First-principles data

amorphous In-Ga oxide (In:Ga = 1:5), O atom (bonded to 1 In and 2 Ga; 2.30 Å from the defect) at an O vacancy holding two H (charge +2; as one H on metal and a hydroxyl; the missing O was bonded to 3 Ga; nearest metals Ga at 2.0 Å, Ga at 2.2 Å, Ga at 2.6 Å, Ga at 3.2 Å and Ga at 3.4 Å) by LAK on r2SCAN geometries (remark: such values missed their lab check; a learned potential made the glass) → nuclear quadrupole coupling constant C_Q of ¹⁷O 5.83 MHz
gas-phase reaction WCp2H2 + H2O → WCp2H(OH) + H2 by ωB97M(2)//PBE0-D3(BJ) (remark: not checked against measurements; the barrier from the reactants' complex may be much higher) → one-step activation enthalpy at 298 K relative to the separated reactants 212.7 kJ/mol
bond scission in CHOH* yielding HCO* + H* on hexagonal MoSi2(10-11) terminated by Si atoms by RPBE//rev-vdW-DF2 (remark: not checked against measurements) → reaction energy with each species adsorbed separately -0.36 eV
N adlayer on the Al-terminated Al3Ti(110) surface, surface cell area 1.4 nm² by rev-vdW-DF2 (remark: the surface itself rearranges; lies above a mixture of thinner and denser layers in rev-vdW-DF2; may be far too high, as forms that rebuild the surface were set aside) → work function Φ at 10.7 nm⁻² 4.46 eV, Bader net charge per adsorbed species (mean) at 10.7/nm² -2.17 e, work function Φ at 13.6 nm⁻² 5.01 eV
clean molybdenum (110) surface, reaction [C5H7O2]* + Hf(NMe2)4 → NMe2* + [C5H7O2]Hf(NMe2)3* (Hf(NMe2)4 = tetrakis(dimethylamido)hafnium) at a full inhibitor layer of acetylacetone (enol) (bound by Hacac → C5H7O2* + ½ H2; 3.3 per nm²), 1.54 nm² supercell, gas pressure 10 Pa by transition-state theory on r2SCAN+rVV10 (remark: not checked against measurements; a higher saddle may lie on the way; an unconfirmed saddle; with estimated vibrations) → log10 of the frequency factor for reaction of the adsorbed molecule in s⁻¹ at 250 °C 9.1, log10 of the first-order rate constant for reaction of the adsorbed species, in s⁻¹, at 250 °C -17.6
bare Co(0001), Hf atom (in Cl3Hf; bonded to 3 Cl, and to 2 Co of the surface) of the adsorbed product of the step HfCl4 → HfCl3* + Cl*, coverage 1.19 per nm² by r2SCAN ΔSCF on r2SCAN+rVV10 geometries (remark: not checked against measurements; the product may have lower forms; less sure for a transition metal in a compound) → Hf 4f7/2 CLS relative to Hf coordinated to 4 Cl in an isolated HfCl4 molecule, with the pre-adsorption surface work function added -3.48 eV, initial-state (IS) shift of the Hf 4f7/2 core-electron binding energy from that of Hf attached to 4 Cl in gaseous HfCl4, corrected by adding the adsorbate-free surface's work function -0.57 eV, relaxation contribution to the Hf 4f7/2 chemical shift relative to Hf bonded to 4 Cl in the free HfCl4 molecule, after addition of the adsorbate-free substrate's work function -2.91 eV
amorphous InGaZnO4 of low density (5.24 g/cm³), O atom (bonded to 2 In, 1 Ga and 1 Zn; 3.83 Å from the defect) at an O vacancy holding one H (charge -1; as H on metal; the missing O was bonded to 2 In and 1 Ga; nearest metals Ga at 1.8 Å, In at 2.2 Å, In at 2.5 Å, Ga at 3.2 Å and In at 3.5 Å) by HSE06 on r2SCAN geometries (remark: such values missed their lab check; a learned potential made the glass; metals trap two of the electrons, and in HSE06 such forms are almost never as stable as charge +1; includes a lasting rearrangement of the glass) → nuclear quadrupole coupling constant C_Q of ¹⁷O -2.94 MHz
OH-terminated amorphous SiO2 (4.1 OH nm⁻²), reaction O-H* + Si(nBu)(OH)3 → O-Si(nBu)(OH)2* + H2O (Si(nBu)(OH)3 = butyltrihydroxysilane), 1.45 nm² supercell by r2SCAN+rVV10 (remark: not checked against measurements; one patch of a glass that a learned potential made; the slab has a lower form) → energy of the adsorbed products relative to the separated reactants -1.51 eV, reaction energy between isolated reactants and isolated products -0.87 eV, ΔEr for non-interacting reactants going to non-interacting products, with the surface annealed -1.05 eV, energy required to desorb the gaseous product 0.64 eV
the gas-phase dissociative ionization e⁻ + GaEtCl2 → GaCl2 + C2H5⁺ + 2 e⁻ by PBE0-D3(BJ)//ωB97X-D3(BJ) (remark: not checked against measurements) → thermochemical threshold at 0 K 11.08 eV
titanium mononitride [Fm-3m], Cu diffusion by exchange with a vacancy, substitutional on the N site, paired with V_N by HSE06 on r2SCAN geometries (remark: not checked against measurements; a hybrid on so coarse a k-mesh is unreliable in a metal; activation energies built on it missed their lab check) → migration barrier in all three dimensions 2.70 eV
H2S on β-Si3N4(0001) with 6.0 F and 6.0 NH per nm², adsorbed as the whole molecule, 0.67 per square nanometre by ωB97M-V//r2SCAN+rVV10 (remark: not checked against measurements) → adsorption energy (negative if bound) -0.31 eV
a-In–Ga–Zn–O with cation ratio In:Ga:Zn = 1:1:2, Ga atom (bonded to 4 O; 3.26 Å from the defect) at interstitial H (charge -1; as H on metal; nearest metals Zn at 1.7 Å, In at 1.9 Å, Zn at 3.2 Å, Ga at 3.3 Å and Ga at 3.3 Å) by LAK on r2SCAN geometries (remark: such values missed their lab check; a learned potential made the glass; usually not the lowest form at this charge; the sign means little, as η is near 1) → ⁷¹Ga quadrupolar coupling constant C_Q 14.0 MHz